DFT results

MACE-MPA-0 (machine-learned potential) predicts that Co5Cu (space group No. 164) has a volume of 11.1 Å³ per atom.
rev-vdW-DF2 gives SbB2N3 (space group No. 167) a volume of 10.8 Å³ per atom.
PET-OMat-S (machine-learned potential) predicts that Zn3SeTe2 (space group No. 44) has a volume of 27.5 Å³ per atom.
DFT (r2SCAN) gives PdAuSn8 (space group No. 21) (+1.5% (100) biaxial strain) a volume of 25.3 Å³ per atom.
DFT (PBEsol) predicts that Sr2TiPbO6 (space group No. 123) (at a pressure of 7.5 GPa) has a volume of 12.8 Å³ per atom.
DFT (PBE) gives Pb2MgF6 (space group No. 164) a volume of 15.7 Å³ per atom.
PET-OMat-S (machine-learned potential) gives ZnInGaTe4 (space group C2) (-3% biaxial strain in the (001) plane) a volume of 31.8 Å³ per atom.
vdW-DF2 gives HgPbS2 (space group P4/mmm) a volume of 27.2 Å³ per atom.